Computed values

Calculations on a Ru atom (bonded to 6 C, and to 2 Al and 2 Ru of the surface) of intact adsorbed (2,4-dimethylpentadienyl)(ethylcyclopentadienyl)ruthenium on bare RuAl(110) (coverage 1.00 per nm²) with r2SCAN ΔSCF on r2SCAN+rVV10 geometries (remark: its lab check passed, but had no case like this; partly dissociated, with a bond stretched by over 18%; less sure for a transition metal in a compound) yield a ΔBE(Ru 3d5/2) vs. the substrate peak of 0.88 eV, a Ru 3d5/2 core-level shift excluding final-state screening, relative to the same line of the substrate of 0.67 eV and a final-state (screening) contribution to the Ru 3d5/2 binding energy shift from the substrate line of 0.21 eV.